Simulation summary

| formula | space group | case | functional | remark | result |
|---|---|---|---|---|---|
| CoGa2S4 | I-42m | - | r2SCAN | - | rms displacement at 298 K (Co, c) 0.089 Å; rms displacement at 298 K (Co, perpendicular to c) 0.099 Å; rms displacement at 298 K (Ga, c) 0.096 Å; rms displacement at 298 K (Ga, perpendicular to c) 0.089 Å; rms displacement at 298 K (S, c) 0.092 Å; rms displacement at 298 K (S, perpendicular to c) 0.094 Å |
| LiGaRh4O8 | F-43m | holes | HSE06+SOC | - | highest power factor over relaxation time (300 K) 22 ×10¹⁰ W/(m K² s); highest power factor over relaxation time (600 K) 29 ×10¹⁰ W/(m K² s); highest power factor over relaxation time (900 K) 27 ×10¹⁰ W/(m K² s) |
| potassium magnesium antimonide (KMgSb) | P4/nmm | holes | r2SCAN+SOC | - | Seebeck coefficient at 600 K (doping 1e+18 per cm³) 589 μV/K; Seebeck coefficient at 600 K (doping 1e+19 per cm³) 392 μV/K; Seebeck coefficient at 600 K (doping 1e+20 per cm³) 204 μV/K; Seebeck coefficient at 600 K (doping 1e+21 per cm³) 76 μV/K |
| Ca(OH)Cl | P63mc | - | r2SCAN | - | powder d 0.51 pm/V; largest d with pump and harmonic polarised alike 1.11 pm/V; Miller ratio 0.093 pm/V |
| Ba4Sn3O10 | I4/mmm | at 300 K | r2SCAN | - | frequency below which heat is carried (50%) 65 cm-1; frequency below which heat is carried (90%) 264 cm-1 |
| ordered AlSb0.5P0.5 | P-4m2 | - | r2SCAN and r2SCAN+rVV10 | signs depend on the cell's orientation | electrons' part of the Pockels coefficient (r13) -1.54 pm/V; electrons' part of the Pockels coefficient (r51) -1.50 pm/V |
| Ba(N3)Cl | P21/m | electrons | HSE06+SOC | - | Seebeck coefficient at 300 K (doping 1e+18 per cm³) -499 μV/K; Seebeck coefficient at 300 K (doping 1e+19 per cm³) -303 μV/K; Seebeck coefficient at 300 K (doping 1e+20 per cm³) -128 μV/K; Seebeck coefficient at 300 K (doping 1e+21 per cm³) -27 μV/K |
| YScCF2 | P3m1 | - | r2SCAN | - | largest shear thickness coupling k2 3.0 %; largest clamped film e31f 1.26 C/m²; largest harvesting figure 5.5 GPa |